With DFT-r2SCAN, we obtain for an O atom (bonded to 3 Ga; 3.83 Å from the defect) at an O vacancy (charge +2; the missing O was bonded to 1 In and 2 Ga; nearest metals Ga at 1.9 Å, Ga at 2.2 Å, In at 2.3 Å, Zn at 2.8 Å and Zn at 2.9 Å) in amorphous-phase InGaZnO4 (remark: such values missed their lab check; a learned potential made the glass) an electric quadrupole coupling constant C_Q of the O-17 nucleus of 4.93 MHz and a quadrupolar asymmetry parameter η_Q of 0.12.